scalar-relativistic PBE0 predicts that an isolated pair of neutral S and V atoms (lowest electronic state found, relative to the separate atoms) (remark: not checked against measurements) has an interaction energy (0.2 Å apart) of 7152.1 eV, an interaction energy (0.25 Å apart) of 4592.5 eV, an interaction energy (0.3 Å apart) of 3041.7 eV, an interaction energy (0.35 Å apart) of 2068.1 eV, an interaction energy (0.4 Å apart) of 1458.5 eV and an interaction energy (0.45 Å apart) of 1063.0 eV.

scalar-relativistic ωB97M-V predicts that a free pair of neutral lithium and cadmium atoms (zero of energy at infinitely separated atoms, lowest electronic state obtained) (remark: not checked against measurements) has an interaction energy (1.4 Å apart) of 7.525 eV, an interaction energy (1.5 Å apart) of 5.477 eV, an interaction energy (1.6 Å apart) of 4.017 eV, an interaction energy (1.8 Å apart) of 2.200 eV, an interaction energy (2 Å apart) of 1.119 eV and an interaction energy (2.2 Å apart) of 0.441 eV.